Simulation summary

zirconium orthogermanate (ZrGeO4) (space group Cmmm, orthorhombic) by r2SCAN+D3(BJ)-ATM -> ε(0) 22.9
MgCdZn2S4 (space group Amm2) by GGA-PBEsol -> ε(0) 8.6
Ga4AlBN6 (space group R3, rhombohedral), uniaxial ε_[0001] = +2%, ε_⊥ = 0 by r²SCAN -> ε(0) 10.3
Sc2GaAl2N5 (space group R3m, rhombohedral), using the Sc2InAl2N5 cell parameters by r²SCAN -> ε(0) 64.9
Sr4N2HCl (space group R-3m) by r2SCAN+D3(BJ)-ATM -> ε(0) 15.5
RbCsMgBr3Cl (space group Imm2, orthorhombic) by r²SCAN -> ε(0) 7.1
rock-salt SrO (space group Fm-3m), -1.6% biaxial strain in the (001) plane by GGA-PBEsol -> ε(0) 18.8; vs lab value: unstrained SrO (Fm-3m): static permittivity = 13.3 (273 K, at 2 MHz)
SrPtSe6 (space group P-1, triclinic) by GGA-PBEsol (remark: doubtful) -> ε(0) 23.6
Cs3H2F (space group Immm) by GGA-PBEsol -> ε(0) 10.3
BeCdSe2 (space group Cm, monoclinic), -2.25% biaxial strain in (010), no Poisson relaxation by r²SCAN -> ε(0) 9.1
Na2InScSeS3 (space group Pm) by GGA-PBEsol (remark: doubtful) -> ε(0) 16.9
MgZnSiO4 (space group Cmc21, orthorhombic) by GGA-PBEsol -> ε(0) 16.2